| compound | symmetry | case | functional | remark | result |
|---|---|---|---|---|---|
| Al2GaInO6 | R3 | +1.5% biaxial strain parallel to (0001) | DFT-LDA | - | calculated band gap 2.9 eV |
| RuNiSi2 | P21 | - | DFT (PBEsol) | - | shortest distance from Si to its first shell of neighbours 2.354 Å; longest distance from Si to its first shell of neighbours 2.914 Å |
| Zr2Pb3O7 | I4/mmm | - | DFT (PBE) | - | calculated smallest direct gap 2.122 eV |
| Ag | C2/m | +2.4% biaxial strain parallel to (001) | rVV10 | - | density of states within about 0.2 eV of the Fermi level 0.282 states/eV per atom; mean Fermi velocity 13.80 10⁵ m/s; energy relative to the unstrained cell 3.316 meV/atom; mean in-plane stress, positive in tension 1.134 GPa |
| HMnO2 | Pmn21 | - | DFT-LDA | not the ground state | net moment 1.0 μB/atom |
| CuAlO2 | Pna21 | +3% biaxial strain in the (010) plane | HSE06 hybrid DFT | - | calculated smallest direct gap 2.115 eV |
| WTaSi4 | Cmmm | - | r2SCAN meta-GGA | - | energy of formation -0.3 eV/atom |
| MoLiP2O8 | P2_1/c | uniaxial strain ∥ [100]: -4.5% | DFT (PBE) | - | net moment 0.1 μB/atom |
| In2GeSiO7 | Cm | - | r2SCAN meta-GGA | - | energy of formation -2.2 eV/atom |
| Al2RhRu | P2/m | P2/m configuration | DFT (PBEsol) | - | energy of formation -0.9 eV/atom |
| Ga4AgAu | Pmn2_1 | -0.8% biaxial strain parallel to (010) | DFT (PBEsol) | - | volume 17 Å³/atom |
| V4HfC3 | P6_3/mmc | pressurized to 2.5 GPa | r2SCAN meta-GGA | - | lattice constant a 2.932 Å; lattice constant c 23.76 Å; density 7.854 g/cm³; mean distance to the nearest neighbour 2.146 Å; shortest distance from C to its first shell of neighbours 1.996 Å; longest distance from C to its first shell of neighbours 2.088 Å |
| VTiO4 | I-4m2 | Pmn2₁ symmetry before optimization | DFT-LDA | - | net moment 0.1 μB/atom |
| GeInSbS4 | I-4m2 | - | DFT (PBE) | doubtful | density of states within about 0.2 eV of the Fermi level 0.091 states/eV per atom |
| V6SnGe | P-6m2 | - | DFT (PBE) | - | density of states within about 0.2 eV of the Fermi level 1.228 states/eV per atom |
| Ti2RuHfO8 | P422 | - | PET-OMat-S (machine-learned potential) | - | volume 10 Å³/atom |
| Pt2AlAuF12 | P-1 | - | PET-MAD-S 1.6 (machine-learned potential) | - | lowest optical phonon at the zone centre (negative if imaginary) 37.55 cm⁻¹ |
| Ti2SiGe | C2/m | (001) in-plane biaxial strain of +2%, no out-of-plane cell relaxation | DFT (PBE) | doubtful | mean Fermi velocity 3.592 10⁵ m/s |
| MnCoNi | P3m1 | - | revTPSS | - | net moment 1.7 μB/atom |
| WZrSi2 | P-6m2 | - | DFT-LDA | - | density of states within about 0.2 eV of the Fermi level 0.732 states/eV per atom; mean Fermi velocity 4.118 10⁵ m/s |
| AlInZn3O6 | R3m | uniaxial strain ∥ [11-20]: +0.75% | DFT (PBE) | - | lattice constant c 41.82 Å; density 5.475 g/cm³; mean distance to the nearest neighbour 1.976 Å; shortest distance from In to its first shell of neighbours 2.201 Å; longest distance from In to its first shell of neighbours 2.212 Å; mean transverse strain -0.245 % |
| InScO3 | R32 | - | DFT-LDA | - | volume 12 Å³/atom |
| InCl | - | free-standing 2D crystal | DFT (PBE) | - | ionization energy 5.2 eV |
| TiHfN2 | P4/mmm | - | revPBE | - | density of states within about 0.2 eV of the Fermi level 0.436 states/eV per atom; mean Fermi velocity 6.990 10⁵ m/s |